Calculated properties

m-ZrO<sub>2</sub> (001) slab in vacuum (P21/c, 6 cation layers), (2×1) surface supercell, unpassivated, 1 Zn_Zr + 1 V_O per 54 Å², dopants in the top cation layer / LDA on r2SCAN+rVV10 geometries (remark: the same calculation in r2SCAN+rVV10 missed its lab check; the doped film is only metastable with the dopants in the middle) / segregation energy relative to the film centre, negative if favourable -1.769 eV per Zn
free-standing Hf<sub>0.5</sub>Zr<sub>0.5</sub>O<sub>2</sub> slab (parent phase: polar orthorhombic Pca21, orientation: (001), cation layers: 6), c polar axis, Hf and Zr ordered in alternate planes, 1×2 lateral cell, 2 pairs of OH⁻ (positive face) and H⁺ (negative face), 1 Zn at Hf sites plus 1 O vacancy per 53 Å² cell, dopants in the surface cation layer of the negative face / PBEsol on r2SCAN+rVV10 geometries (remark: the same calculation in r2SCAN+rVV10 missed its lab check; includes a lasting rearrangement of the host; the doped film is only metastable with the dopants in the middle; includes a rearrangement of a face with the dopants in the middle) / segregation energy relative to the film centre, negative if favourable -1.292 eV per Zn